One O atom captured by the Si monovacancy in titanium carbosilicide (space group P63/mmc, no. 194) was studied in r2SCAN meta-GGA (remark: not checked against measurements; the lowest interstitial has a host atom off its site, which may take a high barrier to reach), where its common logarithm of the vacancy content per matrix atom that puts half of the O in O–vacancy complexes at 100 °C equals -17.8, its common logarithm of the vacancy content per matrix atom that puts half of the O in O–vacancy complexes at 400 °C equals -10.0 and its common logarithm of the vacancy content per matrix atom that puts half of the O in O–vacancy complexes at 800 °C equals -6.3. Within PBEsol on rescaled r²SCAN geometries, O trapped at a vacancy of Ta in TaB2 (space group P6/mmm) (remark: not checked against measurements; the real crystal is probably full of vacancies, unlike this ideal one) is found to have a common logarithm of the vacancy content per matrix atom that puts half of the O in O–vacancy complexes at 100 °C of -17.3, a common logarithm of the vacancy content per matrix atom that puts half of the O in O–vacancy complexes at 400 °C of -10.0 and a common logarithm of the vacancy content per matrix atom that puts half of the O in O–vacancy complexes at 800 °C of -6.6.